Sr₂AuC (No. 63), (001) surface, 5.0 Å film
functional: DFT (PBEsol)
WF: 3.06 eV

ferrous oxide (No. 131), (101) surface, 9.7 Å film
functional: DFT (PBEsol)
remark: not the ground state
WF: 5.05 eV
experiment: FeO (NaCl type, Fm-3m): work function 3.85 eV

TiSnS₂Se₂ (No. 10), nanosheet, 1 layer
functional: optB86b-vdW
WF: 6.00 eV

VReSi4 (C2/m), (100) surface, 19.1 Å film
functional: DFT (PBEsol)
WF: 4.49 eV

ordered NbAs₀.₅P₀.₅ (No. 7), (010) surface, 9.6 Å film
functional: DFT (PBEsol)
WF: 4.01 eV

gallium(II) selenide, neutral v_Ga defect in a sheet, under +2% of biaxial strain in its plane, 36-atom cell
functional: PW91
WF: 5.58 eV

ordered PtGe₀.₅Si₀.₅ (No. 31), (100) surface, 7.3 Å film
functional: DFT (PBE)
WF: 4.70 eV

PtCu₂ (No. 139), (100) surface, 6.9 Å film
functional: r2SCAN meta-GGA
WF: 4.55 eV

CsCl-type FeCo, (110) surface, 5.9 Å film
functional: DFT (PBEsol)
WF: 4.98 eV

WC-type molybdenum phosphide, (112̄0) surface, 8.0 Å film
functional: DFT-LDA
WF: 4.76 eV

FeTi₂S₂Se₂ (No. 12), (001) surface, 10.5 Å film
functional: DFT (PBE)
remark: doubtful
WF: 4.75 eV

LuZrSb (No. 139), (100) surface, 4.3 Å film
functional: DFT (PBE)
WF: 3.68 eV

CaSr3 (Pm-3m), (111) surface, 3.4 Å film
functional: PW91
WF: 0.72 eV

Si₂CGe (No. 8), (010) surface, 5.1 Å film
functional: RPBE
WF: 4.84 eV

BaPtSb (No. 187), (112̄0) surface, 11.5 Å film
functional: DFT (PBE)
WF: 3.52 eV

NiAs-type SnCu, (101̄0) surface, 7.1 Å film
functional: PBE+D3(BJ)
WF: 4.13 eV

LaPd₂Ge₂ (No. 139), (100) surface, 4.4 Å film
functional: PBEsol+SOC
WF: 4.08 eV

Ti₂CN (No. 166), (112̄0) surface, 7.6 Å film
functional: DFT (PBE)
WF: 3.64 eV

HfSnSe₄, In_Sn defect in a sheet, 25% In
functional: rSCAN
WF: 6.28 eV

bcc iron, (001) surface, 9.9 Å film
functional: DFT (PBE)
WF: 3.88 eV
experiment: work function 4.4 eV ((001) face, approximate value)

CuPt-ordered GaAs₀.₅Sb₀.₅, (112̄0) surface, 6.3 Å film
functional: DFT (PBEsol)
WF: 4.79 eV

C54-titanium disilicide, (010) surface, 8.2 Å film
functional: DFT (PBEsol)
WF: 4.57 eV
experiment: TiSi2 (Fddd): work function 3.95 eV

cobalt aluminide (No. 166), (112̄0) surface, 6.7 Å film
functional: DFT (PBEsol)
WF: 4.20 eV

Nb₂VCN₂ (No. 139), (110) surface, 6.5 Å film
functional: DFT (PBEsol)
WF: 3.38 eV